First-principles data

Calculations on a Cd$_{i}$ center in ordered Mg$_{0.5}$Cd$_{0.5}$Te in P-4m2, no. 115 with r²SCAN+rVV10 with HSE06 band edges (remark: further charges may be stable) yield a full width at half maximum of the emission band at 300 K for hole capture at charge +1 of 0.31 eV.

With r²SCAN with HSE06 band edges, we obtain for S vacancy in ZnGaAsS in R3m (remark: further charges may be stable) a FWHM at 300 K of the luminescence from electron capture by a centre of charge +2 of 0.45 eV.

With DD-RSH-CAM, we obtain for a C$_{Y}$ center in cubic yttrium oxide in Ia-3, no. 206 (24d: 0.28, 0, 0.25) a full width at half maximum of the emission band at 300 K for hole capture at charge -2 of 0.98 eV.

Calculations on a H$_{i}$ center in alumotantite (aluminum tantalate) with r²SCAN with HSE06 band edges (remark: further charges may be stable) yield a full width at half maximum of the emission band at 300 K for hole capture at charge 0 of 0.69 eV.